crystal	symmetry	case	method	remark	result
W(CH3)6(ads) → W(CH3)5(ads) + CH3(ads) on W(110)	-	-	rev-vdW-DF2	this method missed its lab check	activation barrier relative to the adsorbed reactant 0.04 eV; transition-state energy referenced to the vapor-phase reactant -0.80 eV
Si(001)-(2×1):Cl	-	reaction Ge (second layer) + Si (top layer) → Ge (top layer) + Si (second layer) (direct exchange between the top two layers; the two bonded atoms swap places directly, with no adatom or vacancy to help), surface supercell of 2.36 nm²	transition-state theory on HSE06-D3(BJ)//r²SCAN+rVV10	not checked against measurements	log₁₀ of the first-order rate constant for barrier crossing at 400 °C, in s⁻¹ -14.1; log₁₀ of the first-order rate constant for barrier crossing at 600 °C, in s⁻¹ -7.8; log₁₀ of the first-order rate constant for barrier crossing at 800 °C, in s⁻¹ -3.8; log₁₀ of the first-order rate constant for barrier crossing at 1000 °C, in s⁻¹ -1.1
Cu(111)/Al8Mo3(010) heterointerface (fcc Cu, C2/m Al8Mo3)	-	stacking from bottom to top, 16:1 coincidence cell, strain ≤ 2.9%, close-packed rows rotated by 1° from one crystal to the next	DFT (r2SCAN)	an idealized interface	Cu–Al8Mo3 interlayer spacing (Cu bottom, Al8Mo3 top) 2.15 Å; minimum Cu–Al distance across the lower Cu/upper Al8Mo3 interface 2.37 Å; minimum Cu–Mo distance across the lower Cu/upper Al8Mo3 interface 2.54 Å
bare (100)-oriented silicon surface with asymmetric dimers in a primitive (2×2) pattern	-	intact adsorbed MeOH, areal coverage of 0.85 per square nanometer	r²SCAN on r²SCAN+rVV10 geometries	-	change in vacuum level on adsorption (after minus before) -0.79 eV
bare (100) face of TiN	-	reaction C2H5O* + H2 → EtOH + H* at a full inhibitor layer of ethanol (bound by EtOH → C2H5O* + ½ H2; 6.7 per nm²), supercell area of 1.78 nm²	optB88-vdW//r²SCAN+rVV10	r2SCAN+rVV10 missed its lab check on layers' densities and losses	activation energy from the adsorbed state 0.49 eV; transition-state energy relative to the separated reactants 0.52 eV; E(adsorbed products) − E(separated reactants) 0.46 eV; reaction energy between isolated reactants and isolated products 2.17 eV; desorption energy of the gaseous by-product 1.71 eV
the gas-phase dissociative ionization e⁻ + NiHCl → NiCl⁺ + H + 2 e⁻	-	-	r²SCAN-D4//ωB97X-D3(BJ)	not checked against measurements	thermochemical reaction threshold ΔE(0 K) 11.53 eV
initially clean Al(111) after adsorption of 29.0 H atoms per nm²	-	removal of one surface atom as Al(g), cell area 0.83 nm²	rev-vdW-DF2//r²SCAN+rVV10	not checked against measurements; a rebuilt layer, which a real surface needn't reach; an upper bound	removal energy at the easiest site found, with any ligands taken from the surface 3.18 eV
gas-phase reaction Ru(acac)3 + H2 → RuH(acac)2 + Hacac	-	acac: acetylacetonato	PBE0-D3(BJ)	-	absolute wavenumber of the transition state's imaginary normal mode 513 cm-1; length of the cleaving H-H bond at the saddle point 0.931 Å; Ru-O distance of the breaking bond at the TS 3.161 Å; O-H distance of the forming bond at the TS 1.392 Å; Ru-H distance of the forming bond at the TS 1.671 Å
α-cristobalite SiO2(101) with 4.9 single silanols per nm²	-	Al atom (in CH3Al; bonded to C, and to 2 O of the surface) of the adsorbed product of the step O-AlMe2* + H → O-AlMe* + CH4 (earlier: AlMe3 monomer binds at O-H and loses Me as CH4), coverage 0.61 per nm²	r²SCAN+rVV10	the product may have lower forms	interatomic distance between bonded Al and C atoms 1.97 Å; smallest r(Al–O) to a substrate atom 1.75 Å; longest adsorbate–surface Al–O bond 2.03 Å; height z (z = 0 at the top heavy atom of the adsorbate-free surface) 0.9 Å
rearranged BClI2⁺ → BClI⁺ + I (gas phase)	-	-	ωB97M-V//ωB97X-D3(BJ)	not checked against measurements	ΔE_diss(0 K) 0.92 eV
polar orthorhombic (Pca21) HfO2	-	clamped to the polar phase's (011) plane at 0% biaxial strain, in its own lowest orientation	DFT (r2SCAN)	not checked against measurements	energy referenced to the polar Pca21 film 0.0 meV per formula unit
[Ga(H2O)6]^3+ + CH5N <=> [Ga(CH5N)(H2O)5]^3+ + H2O (aqueous)	-	ligand, in any protonation state: methylamine	ωB97M-V/SMD//B3LYP-D4 with 12 explicit outer waters	this method missed its lab check; the method's mean absolute error on like measurements is 1.8 log units	log10 of the complex formation constant at 25 °C 6.8; standard Gibbs energy of reaction (ΔrG°) at 25 °C -38.9 kJ mol⁻¹
gas-phase ligand exchange WH2Cp2 + AlCl3 → WH2CpCl + AlCpCl2	-	-	ωB97M-V//ωB97X-D3(BJ)	not checked against measurements	298 K reaction enthalpy 171.3 kJ mol⁻¹; reaction Gibbs energy ΔrG at 100 °C and 1 bar 153.7 kJ mol⁻¹; reaction Gibbs energy ΔrG at 200 °C and 1 bar 149.2 kJ mol⁻¹; reaction Gibbs energy ΔrG at 300 °C and 1 bar 144.7 kJ mol⁻¹; reaction Gibbs energy ΔrG at 400 °C and 1 bar 140.1 kJ mol⁻¹
N at the CSL interface of Ir(111) with two graphene layers	-	one solute per 0.83 nm² of interface, 13:16 surface-cell match, rotation angle 13.9°, graphene under -0.5% and -0.5% in-plane strain	rev-vdW-DF2	the same calculation in r2SCAN missed its lab check; an idealized interface, with no sites tried inside the graphene	Rice-Wang change in work of separation per solute atom, solute on the Ir fracture surface (negative if embrittling) -0.14 eV
amorphous InGaZnO4 (quenching rate = 270 K/ps) with one O atom replaced by F	-	O site coordinated by one Ga (1.90 Å), two Zn (1.98, 2.05 Å) and one In (2.19 Å) in the pristine host	HSE06 (relaxed in HSE06)	a learned potential made the glass; not checked against measurements; one site in one model	reaction energy for filling the oxygen vacancy with ½F2 (charge state 0 → +1, Fermi level at the CBM, negative if favorable) -4.92 eV
gas-phase Ir(CO)2⁺ production via e⁻ + Ir(CO)3 → Ir(CO)2⁺ + CO + 2e⁻	-	-	r²SCAN-D4//ωB97X-D3(BJ)	not checked against measurements; a ground state's spin is unsure	thermochemical reaction threshold ΔE(0 K) 10.33 eV
a-TiO2 with a surface OH coverage of 4.1 per nm²	-	reaction Ru(tmm)(CO)3 → Ru(tmm)(CO)2* + CO (Ru(tmm)(CO)3 = tricarbonyl(trimethylenemethane)ruthenium) at a full inhibitor layer of butanethiol (bound by BuSH + OH* → C4H9S* + H2O; 2.7 per nm²), less one molecule per cell,, 1.46 nm² surface unit cell, gas-phase pressure of 10 Pa	transition-state theory on HSE06-D3(BJ)//r²SCAN+rVV10	not checked against measurements; from a constrained structure, not a true saddle; one patch of a glass that a learned potential made; with estimated vibrations	log10 k_fwd (k_fwd in s⁻¹, adsorbed reactant) at 250 °C -5.6
the reaction CHOH* → CH* + OH* on Al/Sc-terminated Al3Sc(111)	-	-	optB88-vdW//rev-vdW-DF2	the same calculation in rev-vdW-DF2 missed its lab check	activation barrier relative to the adsorbed reactant 0.32 eV
aqueous equilibrium [Ti(OH)4(H2O)2] + H3P2O7⁻ + H⁺ ⇌ [TiO(H2P2O7)(H2O)3] + 2 H2O	-	ligand, in any protonation state: pyrophosphate	ωB97M-V/C-PCM//B3LYP-D4 with no outer waters and a literature proton hydration energy	not checked against measurements, and ωB97M-V/SMD's mean absolute error on binding constants is 8.1 log units	log Keq at 25 °C 13.6
cleavage of the Ge–S bond by H3PO4 in water for the GeH2(OH)-SGeH3 cluster model of GeS2	-	microsolvated by 3 additional H2O, c(etchant) = 1 mol/L, direct path without an adduct	PBE0-D3(BJ)/SMD//B3LYP-D4	this method missed its lab check	Gibbs energy of activation at 25 °C taken as the largest increase from the reactants or any preceding minimum 76.6 kJ mol⁻¹; base-10 logarithm of the per-bond Eyring rate in s⁻¹ at 25 °C and an etchant concentration of 1 mol L⁻¹ -0.6
gas-phase reaction SeI2 → SeI + I	-	-	ωB97M-V//PBE0-D3(BJ)	spin-orbit coupling is treated only roughly	bond dissociation enthalpy at 298 K 132.6 kJ mol⁻¹; Gibbs free energy change of the reaction at 298 K and 1 bar 99 kJ mol⁻¹; Gibbs free energy change of the reaction at 500 K and 1 bar 75 kJ mol⁻¹; Gibbs free energy change of the reaction at 700 K and 1 bar 51 kJ mol⁻¹
reaction Al(CH3)3* + RhCl3* → Al(CH3)3Cl* + RhCl2* on the Al/Rh-terminated RhAl(110) surface	-	-	harmonic transition-state theory on r²SCAN+rVV10//rev-vdW-DF2	the same calculation in rev-vdW-DF2 missed its lab check on barriers; close to its periodic image, so may depend on the cell's size; further bonds break past the saddle	log₁₀(k1/s⁻¹), forward step, per site with θ = 1 for each adsorbed reactant, T = 200 °C 9.7; log₁₀(k1/s⁻¹), forward step, per site with θ = 1 for each adsorbed reactant, T = 300 °C 10.0; log₁₀(k1/s⁻¹), forward step, per site with θ = 1 for each adsorbed reactant, T = 400 °C 10.3
amorphous In-Ga-Zn oxide (In:Ga:Zn = 1:3:6)	-	Zn atom (bonded to 4 O; 2.40 Å from the defect) at interstitial H (charge -1; as a hydroxyl; nearest metals Ga at 2.3 Å, Zn at 2.4 Å, Zn at 2.7 Å, Zn at 2.8 Å and In at 3.0 Å)	HSE06 on r²SCAN geometries	such values missed their lab check; a learned potential made the glass; metals trap two of the electrons, and in HSE06 such forms are almost never as stable as charge +1	zinc-67 quadrupolar coupling C_Q -30.8 MHz
bromellite (beryllia)	-	B at the Be position, charge state +1, free-carrier scattering neglected, directionally averaged	r²SCAN + T-matrix and Boltzmann transport	this method missed its lab check on dopants that give free carriers; the defect's scattering is probably a little low	kL (300 K, defect conc. 1e17 cm⁻³) 353 W/mK; lattice thermal conductivity at room temperature for a defect concentration of 1 × 10¹⁸ cm⁻³ 352 W/mK; lattice thermal conductivity κl (300 K, 1e19 defects/cm³) 336 W/mK; phonon thermal conductivity at room temperature and a defect density of 1 × 10²⁰ cm⁻³ 254 W/mK; phonon heat conductivity for 1 × 10²¹ defects per cubic centimeter at room temperature 139 W/mK
a single Cu adatom on two layers of pseudomorphic Ni on Cu(100)	-	-	DFT (PBEsol)	the same calculation in r2SCAN+rVV10 missed its lab check on metal adatoms; the added element's arrangement is assumed	E_ads (vs. isolated atom, negative = bound) -3.728 eV
gallium(III) nitride	-	N–H complex (N_{i}–H_{i}), charge +1, spin 1/2, about C1 symmetry, nucleus: H with 1 N at 1.03 Å, part of the defect, 1.92 Å from the atom with the most spin	r²SCAN on HSE06 geometries	-	A_iso(¹H) -15.2 MHz; ¹H anisotropic hyperfine constant b (A∥ = a + 2b) 8.65 MHz; integrated spin magnetization in the atom's Voronoi volume 0.012 electrons
loss of bromine from Al(N(CH3)2)2Br* to form Al(N(CH3)2)2* and Br* on aluminum-terminated Al3Ti(110)	-	-	harmonic transition-state theory on r²SCAN+rVV10//rev-vdW-DF2	the same calculation in rev-vdW-DF2 missed its lab check on barriers	log₁₀ of the forward rate constant kf (s⁻¹) at 200 °C 8.8; log₁₀ of the forward rate constant kf (s⁻¹) at 300 °C 9.5; log₁₀ of the forward rate constant kf (s⁻¹) at 400 °C 10.0; common logarithm of the rate constant of the back reaction in s⁻¹ per site, at 300 °C and unit coverages 11.0; common logarithm of the reaction probability per molecule striking the surface from the gas at 300 °C 0.0
Y-doped wurtzite Al0.75Sc0.25N with Y on 16.7% of cation sites	-	biaxially strained (-3%) (0001) film, single Al28Sc12Y8N48 SQS, coherent polarization reversal through the layered hexagonal phase	r²SCAN+rVV10	not checked against measurements	ferroelectric switching barrier 422.1 meV per formula unit; relative energy of the reversed state (initial state = 0, dopants not redistributed) -3.0 meV per formula unit
clean Mo(110)	-	reaction [C8H17S]* + MoCl5 → Cl* + [C8H17S]MoCl4* at a full inhibitor layer of 1-octanethiol (bound by OctSH → C8H17S* + ½ H2; 5.9 per nm²), 1.54 nm² surface unit cell, gas-phase pressure of 10 Pa	transition-state theory on r²SCAN+rVV10	not checked against measurements; from a constrained structure, not a true saddle; the adsorbed precursor is ionized, so this holds only at about one per cell; the top may be a constrained point on the way into the layer; with estimated vibrations	log10 of the site-normalised net rate (s⁻¹) at 250 °C, parallel reactions not considered -15.1; log10 of the site-normalised net rate (s⁻¹) at 400 °C, parallel reactions not considered -11.9; log10 of the site-normalised net rate (s⁻¹) at 550 °C, parallel reactions not considered -9.8
gas-phase dissociative electron attachment e⁻ + SiCl2(OMe) → SiCl(OMe)⁻ + Cl	-	-	PBE0-D3(BJ)//ωB97X-D3(BJ)	not checked against measurements	thermochemical reaction threshold ΔE(0 K) 2.30 eV
gas-phase dissociative electron attachment e⁻ + BMe2(iPr) → BMe(iPr)⁻ + CH3	-	-	ωB97M-V//ωB97X-D3(BJ)	not checked against measurements	thermochemical reaction threshold ΔE(0 K) 4.33 eV
zirconium mononitride	Fm-3m	cleavage on the (100) plane	DFT (r2SCAN)	this method missed its lab check; leaves out plastic flow and lattice trapping	ideal brittle (Griffith) fracture toughness under mode I loading 1.17 MPa m^0.5